Calculated properties

With DD-PBE0 on HSE06 geometries, we obtain for a silver substitutional (AgSi) in Si (charge 0, spin 1/2, about Cs symmetry, nucleus: Si with 4 Si at 2.35 to 2.36 Å, 3.78 Å from the atom with the most spin, mean of 4 alike) (remark: not the lowest state that a search found; not HSE06's ground state; may be spin-contaminated; sensitive to the k-mesh) an integrated spin magnetization in the atom's Voronoi volume of 0.032 electrons.